formula	space group	theory	average electron effective mass [m_e]
MgZnAl₄O₈	Amm2, No. 38	LDA	0.38